Computed values

| Compound | Symmetry | Functional | Result |
|---|---|---|---|
| HfZrCN | P3m1 | PBE | cell volume per atom 12 Å3/atom |
| Ta3VO10 | Pm | PBE+U | calculated band-gap energy 1.3 eV |